Calculated properties

According to r²SCAN on HSE06 geometries, the S_O–Ti_Hf complex in baddeleyite-type HfO2 (charge -2, spin 1, on the O site with 3 Hf at a mean 2.08 Å, about C1 symmetry, nucleus: S with 1 Ti at 2.33 Å and 3 Hf at 2.36 to 3.07 Å, part of the defect, 2.33 Å from the atom with the most spin) (remark: the isotropic part lacks core polarization) has an isotropic ³³S hyperfine coupling a of -5.35 MHz and an axial ³³S hyperfine coupling b (A∥ = a + 2b) of 0.26 MHz.